compound  space group  case  functional  result
Cs2SnCl2At2  I4/mmm, no. 139  -  DFT-PBEsol  calculated bandgap 1.31 eV
Ti3SiO  Cmcm, no. 63  N dopant on an O site, on 1 of 6 sublattice sites  DFT-HSE06  DOS near EF (about ±0.4 eV) 0.333 states/eV per atom
gallium germanium telluride (GaGeTe)  C2/m, no. 12  -  TASK  calculated bandgap 0.60 eV
CsTlO2 (11-20)  R-3m, no. 166  7.1 Å slab  MVS  valence band maximum below the vacuum level 4.30 eV